Calculated properties

Q: What does PBEsol give for WFeCu2Sb2 (P4mm)?
A: The cell volume per atom is 15.9 Å³ per atom.

Q: What does PET-OMAD-S (machine-learned potential) give for Nb2Cr2CN (P4mm) (+1.5% uniaxial strain along [100])?
A: The elastic strain energy is 2.089 meV/atom and the uniaxial stress (+ tensile, − compressive) is 3.918 GPa.

Q: What does PBEsol give for Bi1 In5 P1 Sb3 (R3m)?
A: The cell volume per atom is 33.3 Å³ per atom.

Q: What does PBE+D3(BJ) give for Ag1 Au1 Br2 (P3m1)?
A: The cell volume per atom is 26.4 Å³ per atom.